melt-quenched amorphous Hf0.5Pb0.5O1.5 was studied in r2SCAN with HSE06's shift (remark: a learned potential made the glass), where its computed optical band gap Eg from the Tauc plot equals 3.16 eV and its index of refraction at 633 nm equals 2.277. Within r2SCAN with HSE06's shift, melt-quenched amorphous Al0.4Hf0.36Sr0.24O1.56 (remark: a learned potential made the glass) is found to have a computed optical band gap Eg from the Tauc plot of 5.63 eV and an index of refraction at 633 nm of 1.848. Within r2SCAN with HSE06's shift, melt-quenched amorphous Hf0.61Ta0.33Al0.06O2.135 (remark: a learned potential made the glass) is found to have a computed optical band gap Eg from the Tauc plot of 4.99 eV and an index of refraction at 633 nm of 2.090. melt-quenched amorphous Al0.54Hf0.46O1.73 was studied in r2SCAN with HSE06's shift (remark: a learned potential made the glass), where its computed optical band gap Eg from the Tauc plot equals 5.78 eV and its index of refraction at 633 nm equals 1.905. Within r2SCAN with HSE06's shift, melt-quenched amorphous Ca0.4Si0.4Al0.2OxNy (N/(N+O) = 0.28) (remark: a learned potential made the glass) is found to have a computed optical band gap Eg from the Tauc plot of 5.05 eV and an index of refraction at 633 nm of 1.774. amorphous hafnium magnesium oxide (Mg/(Hf+Mg) = 0.24) was studied in r2SCAN with HSE06's shift (remark: a learned potential made the glass), where its computed optical band gap Eg from the Tauc plot equals 5.64 eV and its index of refraction at 633 nm equals 2.016. melt-quenched amorphous Si0.52La0.25Zr0.23O1.875 was studied in r2SCAN with HSE06's shift (remark: a learned potential made the glass), where its computed optical band gap Eg from the Tauc plot equals 5.89 eV and its index of refraction at 633 nm equals 1.797. Within r2SCAN with HSE06's shift, melt-quenched amorphous Si0.8Zn0.2O1.8 (remark: a learned potential made the glass) is found to have a computed optical band gap Eg from the Tauc plot of 5.21 eV and an index of refraction at 633 nm of 1.511. Within r2SCAN with HSE06's shift, melt-quenched amorphous Al0.58Si0.37Hf0.05O1.71 (remark: a learned potential made the glass) is found to have a computed optical band gap Eg from the Tauc plot of 6.03 eV and an index of refraction at 633 nm of 1.607. melt-quenched amorphous Zr0.81Al0.13Sc0.06OxNy (N/(N+O) = 0.2) was studied in r2SCAN with HSE06's shift (remark: a learned potential made the glass), where its computed optical band gap Eg from the Tauc plot equals 3.71 eV and its index of refraction at 633 nm equals 2.311. melt-quenched amorphous Al0.44Hf0.24Si0.21Zr0.11OxNy (N/(N+O) = 0.3) was studied in r2SCAN with HSE06's shift (remark: a learned potential made the glass), where its computed optical band gap Eg from the Tauc plot equals 4.22 eV and its index of refraction at 633 nm equals 2.009. melt-quenched amorphous SiOxNy (N/(N+O) = 0.34) was studied in r2SCAN with HSE06's shift (remark: a learned potential made the glass), where its computed optical band gap Eg from the Tauc plot equals 5.25 eV and its index of refraction at 633 nm equals 1.644.